Simulation summary

Within r2SCAN, pyrite-type silicon diphosphide is found to have a perceptual lightness L* of 75, an a* coordinate in CIELAB color space of 0.00, a color parameter b* of -2 and a chroma (C*ab) of 2. Within r2SCAN, BaPd₄CuSb₂ (barium palladium copper antimonide) (R3̄m) is found to have a perceptual lightness L* of 77, an a* coordinate in CIELAB color space of -3, a color parameter b* of 9 and a chroma (C*ab) of 9. Within r2SCAN, Ti₂Pd₃Au intermetallic (P4mm) is found to have a perceptual lightness L* of 76, an a* coordinate in CIELAB color space of -1, a color parameter b* of -1 and a chroma (C*ab) of 2. Y₅SnTe₄ (yttrium tin telluride) (I4/m) was studied in r²SCAN+rVV10, where its perceptual lightness L* equals 64, its a* coordinate in CIELAB color space equals -4, its color parameter b* equals 4 and its chroma (C*ab) equals 6. CaMgIrGe₂ (calcium magnesium iridium germanide) (I4̄m2) was studied in r2SCAN, where its perceptual lightness L* equals 72, its a* coordinate in CIELAB color space equals -2, its color parameter b* equals 2 and its chroma (C*ab) equals 3. AgTe3 (Im-3m) was studied in r²SCAN+rVV10, where its perceptual lightness L* equals 94, its a* coordinate in CIELAB color space equals -9, its color parameter b* equals 29 and its chroma (C*ab) equals 30. Zr₂Zn₃ intermetallic (P4/mbm) was studied in r2SCAN, where its perceptual lightness L* equals 82, its a* coordinate in CIELAB color space equals -5, its color parameter b* equals 9 and its chroma (C*ab) equals 10. In₉SnTe₆ (indium tin telluride) (I4/m) was studied in r²SCAN+rVV10, where its perceptual lightness L* equals 83, its a* coordinate in CIELAB color space equals 0.00, its color parameter b* equals 2 and its chroma (C*ab) equals 2. Within r2SCAN, V₂Co₂Rh intermetallic (P4/mbm) is found to have a perceptual lightness L* of 84, an a* coordinate in CIELAB color space of -1, a color parameter b* of -2 and a chroma (C*ab) of 2. Within r2SCAN, La2Rh5Cu5 (Pmmm) is found to have a perceptual lightness L* of 83, an a* coordinate in CIELAB color space of 0.00, a color parameter b* of 5 and a chroma (C*ab) of 5. Within r2SCAN, Sc2Pd4CuSn (R-3m) is found to have a perceptual lightness L* of 69, an a* coordinate in CIELAB color space of 10, a color parameter b* of -2 and a chroma (C*ab) of 10. Within r2SCAN, Ca₂Ni₃AgAs₄ (calcium nickel silver arsenide) (P4̄m2) is found to have a perceptual lightness L* of 70, an a* coordinate in CIELAB color space of 16, a color parameter b* of 13 and a chroma (C*ab) of 20. Within r2SCAN, TiW₃ intermetallic (Immm) is found to have a perceptual lightness L* of 80, an a* coordinate in CIELAB color space of 1, a color parameter b* of 3 and a chroma (C*ab) of 3. Within r2SCAN, La₆Rh₄Pd intermetallic (I4̄2m) is found to have a perceptual lightness L* of 78, an a* coordinate in CIELAB color space of 0.00, a color parameter b* of 1 and a chroma (C*ab) of 1. Within r²SCAN+rVV10, Sc₃BiSb₂ (scandium bismuth antimonide) (C2/c) is found to have a perceptual lightness L* of 73, an a* coordinate in CIELAB color space of 1, a color parameter b* of -1 and a chroma (C*ab) of 1. Within r2SCAN, Ho3Ru2Ge3 (Cmcm) is found to have a perceptual lightness L* of 72, an a* coordinate in CIELAB color space of 1, a color parameter b* of 1 and a chroma (C*ab) of 1. Within r²SCAN+rVV10, CuRhTe₄ (copper rhodium telluride) (P2/m) is found to have a perceptual lightness L* of 80, an a* coordinate in CIELAB color space of -1, a color parameter b* of 3 and a chroma (C*ab) of 3. NiPd₂Se₆ (nickel palladium selenide) (C2/m) was studied in r²SCAN+rVV10, where its perceptual lightness L* equals 79, its a* coordinate in CIELAB color space equals -1, its color parameter b* equals 0.00 and its chroma (C*ab) equals 1. Within r2SCAN, CeRu₂P₂ (cerium ruthenium phosphide) (I4/mmm) is found to have a perceptual lightness L* of 77, an a* coordinate in CIELAB color space of -2, a color parameter b* of 4 and a chroma (C*ab) of 5. LaPdP (P-6m2) was studied in r2SCAN, where its perceptual lightness L* equals 74, its a* coordinate in CIELAB color space equals 7, its color parameter b* equals 5 and its chroma (C*ab) equals 8. Sc₃Pt₁₂Al intermetallic (P4/mmm) was studied in r2SCAN, where its perceptual lightness L* equals 81, its a* coordinate in CIELAB color space equals -2, its color parameter b* equals -4 and its chroma (C*ab) equals 4. Ti4Ir5Cu (P4/mmm) was studied in r2SCAN, where its perceptual lightness L* equals 78, its a* coordinate in CIELAB color space equals -1, its color parameter b* equals -2 and its chroma (C*ab) equals 2. Within r2SCAN, NbPt₁₂Al₃ intermetallic (P4/mmm) is found to have a perceptual lightness L* of 83, an a* coordinate in CIELAB color space of -2, a color parameter b* of 0.00 and a chroma (C*ab) of 2. Within r2SCAN, Li6Au5Zn (C2/m) is found to have a perceptual lightness L* of 90, an a* coordinate in CIELAB color space of 1, a color parameter b* of 4 and a chroma (C*ab) of 4.